First-principles data

crystal & symmetry & theory & remark & GeSi$_5$N$_8$–GeSn$_5$N$_8$ mixing energy (Pm endmembers as reference) [meV atom⁻¹] \\
\hline
GeSn$_3$Si$_2$N$_8$ & Pm & PET-OMAD-S (machine-learned potential) & doubtful: the cell and its end members may not have kept one structure & 65.65 \\